{"compound": "monoclinic InGaZnO4", "space_group": "P2/m", "system": "Al_Zn–N_O, Ga and Zn ordered in rows, charge +1, spin 1/2, on the O site with 2 Ga and 2 Zn at a mean 2.03 Å, about Cs symmetry, nucleus: Zn with 4 O at 1.93 to 2.03 Å, 2.55 Å from the atom with the most spin", "method": "HSE06", "remark": "the isotropic part lacks core polarization", "principal component of A(⁶⁷Zn) with the smallest absolute value [MHz]": -11.6, "principal component of A(⁶⁷Zn) with the second-largest absolute value [MHz]": -17.6, "⁶⁷Zn HFC tensor eigenvalue of greatest magnitude [MHz]": -17.8}
{"compound": "ZnO", "system": "F_O–V_Zn, charge 0, spin 1/2, about C1 symmetry, nucleus: Zn with 4 O at 1.94 to 2.00 Å, 2.0 Å from the atom with the most spin, the lower in isotropic coupling's size of 2 such", "method": "HSE06", "remark": "the isotropic part lacks core polarization", "principal component of A(⁶⁷Zn) with the smallest absolute value [MHz]": -15.7, "principal component of A(⁶⁷Zn) with the second-largest absolute value [MHz]": -17.1, "⁶⁷Zn HFC tensor eigenvalue of greatest magnitude [MHz]": -21.4}